Cl3 Co1 in P-31m, nanosheet, thickness of 2 layers
functional: HISS
computed energy band gap: 4.05 eV

Ba5Ag2Sn in Fmmm
functional: HSE12s
near-Fermi-level density of states (DOS, window half-width ≈ 0.4 eV): 0.817 states/eV per atom

Ge2 Pt1 Ti1(010) in Pmc21, thickness t = 12.9 Å
functional: DFT (r2SCAN)
E_vac − EF: 4.83 eV

Cd1 O2 Rb2(001) in Pbcn, thickness t = 9.4 Å
functional: DFT (r2SCAN)
VBM depth below vacuum: 3.28 eV

Au1 Cl2 K1 in P63/mmc
functional: DFT-PBEsol
formation energy from the elements: -1.07 eV per atom

TaMo3 in P4/mmm, neutral Ta-on-Mo antisite (site 2 of 4), 32-atom cell
functional: DFT (r2SCAN)
average nearest-neighbor outward relaxation at the defect site: 0.018 Å
largest host-atom relaxation distance: 0.019 Å

In2 Zn1 in Fm-3m, thallium-on-indium substitution, 1 out of 16
functional: DFT-PBEsol
ΔE_sub: 0.23 eV

Al5 Co4 Fe1 in P4/mmm, neutral aluminum vacancy defect (site 2 of 3), supercell size: 40 atoms
functional: DFT (r2SCAN)
remark: doubtful
near-Fermi-level density of states (DOS, window half-width ≈ 0.4 eV): 0.403 states/eV per atom
DOS spin polarization near EF: -16.84 %
total spin moment ms of the cell: 7.876 Bohr magnetons
maximum site-projected spin moment: 2.455 Bohr magnetons

As1 P3 in R3m
functional: r2SCAN+D3(BJ)
near-Fermi-level density of states (DOS, window half-width ≈ 0.4 eV): 0.158 states/eV per atom

Ge1 S3 Sc6 Se2(010) in C2/m, thickness t = 16.8 Å
functional: DFT-PBEsol
near-Fermi-level density of states (DOS, window half-width ≈ 0.2 eV): 0.499 states/eV per atom

Ir2 S3(010) in Pbcn, thickness t = 12.0 Å
functional: DFT (r2SCAN)
VBM depth below vacuum: 5.50 eV

Sc2BiSbS4 in C2
functional: PET-OMAD-S (machine-learned potential)
Debye temperature from elastic constants: 224.8 K